DFT results

We ran r²SCAN on LiLa7Ta7IO32 [P1] and found that its mean sound velocity (Debye average) is 3.17 km s⁻¹, its fastest elastic wave speed in any crystal direction is 6.21 km s⁻¹, its speed of the slowest acoustic mode in its slowest direction is 2.22 km s⁻¹, its polycrystalline acoustic impedance is 39.2 MRayl and its minimum lattice thermal conductivity at 300 K (Cahill model) is 0.96 W/mK.
When La3B3N [P-1] is calculated with GGA-PBEsol (remark: metallic, and in good metals electrons carry most of the heat), the mean sound velocity (Debye average) is 2.96 km s⁻¹, the fastest elastic wave speed in any crystal direction is 5.45 km s⁻¹, the speed of the slowest acoustic mode in its slowest direction is 2.08 km s⁻¹, the polycrystalline acoustic impedance is 28.0 MRayl and the minimum lattice thermal conductivity at 300 K (Cahill model) is 0.75 W/mK.
We ran r2SCAN+U on Cr8PaTiSn7As7O48 [C2] and found that its mean sound velocity (Debye average) is 4.69 km s⁻¹, its fastest elastic wave speed in any crystal direction is 8.82 km s⁻¹, its speed of the slowest acoustic mode in its slowest direction is 2.84 km s⁻¹, its polycrystalline acoustic impedance is 47.8 MRayl and its minimum lattice thermal conductivity at 300 K (Cahill model) is 1.43 W/mK.
When Y2AlSi [P2_1/m] is calculated with r²SCAN (remark: metallic, and in good metals electrons carry most of the heat), the mean sound velocity (Debye average) is 4.08 km s⁻¹, the fastest elastic wave speed in any crystal direction is 6.74 km s⁻¹, the speed of the slowest acoustic mode in its slowest direction is 3.27 km s⁻¹, the polycrystalline acoustic impedance is 25.2 MRayl and the minimum lattice thermal conductivity at 300 K (Cahill model) is 0.82 W/mK.
We ran r2SCAN+rVV10 on CsCuTiSeS2 [C222_1] and found that its mean sound velocity (Debye average) is 1.93 km s⁻¹, its fastest elastic wave speed in any crystal direction is 4.58 km s⁻¹, its speed of the slowest acoustic mode in its slowest direction is 1.26 km s⁻¹, its polycrystalline acoustic impedance is 12.7 MRayl and its minimum lattice thermal conductivity at 300 K (Cahill model) is 0.41 W/mK.
We ran r²SCAN on Ba24AuZr5O36 [P-1] and found that its mean sound velocity (Debye average) is 2.74 km s⁻¹, its fastest elastic wave speed in any crystal direction is 5.47 km s⁻¹, its speed of the slowest acoustic mode in its slowest direction is 2.24 km s⁻¹, its polycrystalline acoustic impedance is 28.7 MRayl and its minimum lattice thermal conductivity at 300 K (Cahill model) is 0.71 W/mK.